DFT results

formula	space group	case	theory	remark	result
K3CuC4N4	R3c	neutral N vacancy (site 1 of 2), 24-atom cell	GGA-PBEsol	-	total magnetic moment per cell 3 μB; max. atomic spin moment ms 1.511 μB
Gd₂O₇Sn₂	Fd3̄m	Sr_{Gd} center, sublattice concentration 1/8	GGA-PBEsol	-	total magnetic moment per cell 48 μB; max. atomic spin moment ms 6.847 μB
ZrCl2I2	P2/c	neutral Cl vacancy, 30-atom cell	LDA	-	total magnetic moment per cell 1 μB; max. atomic spin moment ms 0.545 μB
Cl₂Cu₂O₅Te₂	P4̄	Br_{Cl} center, sublattice concentration 1/8	BEEF-vdW	not the ground state	total magnetic moment per cell 7.998 μB; max. atomic spin moment ms 0.574 μB
Cu₂MnS₄Si	I4̄2m	neutral V_{Mn} center, 32 atoms/cell	r²SCAN	-	total magnetic moment per cell 13 μB; max. atomic spin moment ms 4.330 μB
CdMgO₅Zn₃	Cm	neutral V_{Zn} center (site 2 of 3), 30 atoms/cell	SCAN	-	total magnetic moment per cell 2 μB; max. atomic spin moment ms 0.281 μB
BaHLiO	P4/nmm	Zn_{Li} center, sublattice concentration 1/8	AK13	-	total magnetic moment per cell 1 μB; max. atomic spin moment ms 0.274 μB
Hf₂NbO₈Ti	Cmmm	neutral V_{O} center (next to 2 Hf and 1 Nb), 24 atoms/cell	r2SCAN+D3(BJ)	-	total magnetic moment per cell 2 μB
Cl₃SnTl	R3c	Ga_{Sn} center, sublattice concentration 1/6	LDA	doubtful: the moment doesn't fit the electron count, so bands are partly filled on this k-mesh	total magnetic moment per cell 0.556 μB; max. atomic spin moment ms 0.230 μB
orthorhombic BrTl	-	neutral V_{Br} center, 24 atoms/cell	r2SCAN+rVV10	-	total magnetic moment per cell 0.996 μB; max. atomic spin moment ms 0.090 μB
Ba5Bi2O2	C2/m	Se substituting for Bi, 1 in 8	GGA-PBEsol	doubtful: the moment doesn't fit the electron count, so bands are partly filled on this k-mesh	total magnetic moment per cell 0.887 μB; max. atomic spin moment ms 0.024 μB
Y2MnSe4	Fd-3m	neutral Cu interstitial, 28-atom cell	GGA-PBEsol	doubtful: the moment doesn't fit the electron count, so bands are partly filled on this k-mesh	total magnetic moment per cell 19.32 μB; max. atomic spin moment ms 4.199 μB